compound & symmetry & case & theory & remark & result \\
\hline
LiTi$_{2}$IO$_{6}$ & R3, no. 146 & - & PBEsol & - & heat of formation -2.12 eV/atom \\
InAlO$_{3}$ & R3m, no. 160 & +0.5% uniaxial strain along [11-20] & r2SCAN & - & unit-cell parameter c 17.92 Å; theoretical density 5.777 g/cm^3; average distance from each atom to its closest neighbor 1.935 Å; shortest center-to-vertex distance in the In coordination polyhedron 2.162 Å; maximum distance from In to its first-shell neighbors 2.187 Å; average lateral strain -0.162 % \\
RhCoAl$_{2}$ & Fm$\bar{3}$m, no. 225 & - & HSE06 & doubtful: it includes the strain energy of another functional's geometry & heat of formation -0.89 eV/atom \\
Zr$_{2}$N$_{2}$O & I4/mmm, no. 139 & - & PBEsol & - & atomic volume 17.5 Å3/atom \\
MgScPt & Cmcm, no. 63 & -1.5% biaxial strain in the (001) plane & HSE06 & without LO-TO splitting & maximum zone-center phonon frequency (no LO-TO splitting) 379 cm⁻¹ \\
In2NAs & P-4m2 & -1.6% biaxial strain in the (001) plane & r2SCAN & - & unit-cell edge length a 3.862 Å; unit-cell parameter c 5.651 Å; theoretical density 6.277 g/cm^3; average distance from each atom to its closest neighbor 2.321 Å; shortest center-to-vertex distance in the N coordination polyhedron 2.239 Å; maximum distance from N to its first-shell neighbors 2.239 Å \\
Sc$_{2}$PdCuAl$_{4}$ & Amm2, no. 38 & on the lattice of Y2PdCuAl4 & r2SCAN & - & average distance from each atom to its closest neighbor 2.632 Å; ⟨d⟩ from the Sc site to its 17 NNs 3.283 Å \\
RbAgNa$_{2}$SeS & Imm2, no. 44 & - & r2SCAN & - & average electron effective mass 0.19 m₀ \\